Simulation summary

a free-standing (110) film of 8 cation layers cut from monoclinic (P21/c) HfO2, at +1.5% biaxial strain, bare
functional: r²SCAN on r²SCAN+rVV10 geometries
remark: not checked against measurements
γ_surf (mean of both faces, relative to the equally strained crystal): 1.6 J/m^2
energy with respect to strain-free monoclinic bulk (P21/c): 500.2 meV per cation
total energy of the uncleaved crystal at matching strain relative to that of undeformed monoclinic bulk (space group P21/c): 9.9 meV per cation
abs(E_vac(top face) − E_vac(bottom face)): 0.00 eV

M-phase (P21/c) ZrO2 (111) film with 5 layers of metal ions and vacuum on both sides, 4 O replaced by NH on each surface per 49 Å² cell
functional: r²SCAN+rVV10
remark: not checked against measurements
γ_surf (mean of both faces, relative to the crystal and free NH3 and H2O at 0 K): 3.0 J/m^2
E − E_ref (ref.: bulk monoclinic P21/c with isolated NH3 and H2O at 0 K): 930.4 meV per cation
substitution energy relative to the clean slab, per O replaced by NH, with NH3 as reactant and H2O as by-product (negative if exothermic): 1.120 eV

nonpolar o-phase (Pbcn) Hf0.5Zr0.5O2 (100) film with 6 layers of metal ions and vacuum on both sides, clean film at a biaxial strain of +1.5%, Hf planes alternating with Zr planes, indexed to a 4.9 × 5.7 × 5.2 Å bulk cell
functional: HSE06 on r²SCAN+rVV10 geometries
remark: not checked against measurements
γ_surf (mean of both faces, relative to the equally strained crystal): 1.7 J/m^2
energy with respect to strain-free monoclinic bulk (P21/c): 642.2 meV per cation
total energy of the uncleaved crystal at matching strain relative to that of undeformed monoclinic bulk (space group P21/c): 87.5 meV per cation
abs(E_vac(top face) − E_vac(bottom face)): 0.00 eV

unsupported 6-cation-layer slab model of the brookite TiO2 (100) surface, HF adsorbed on both surfaces at 3 per 28 Å² each, indexed to lattice parameters 9.2, 5.4 and 5.1 Å
functional: LDA on r²SCAN+rVV10 geometries
remark: not checked against measurements
γ_surf (mean of both faces, relative to the crystal and free HF at 0 K): -1.4 J/m^2
integral adsorption energy per HF, starting from the uncovered film (negative for exothermic uptake): -1.511 eV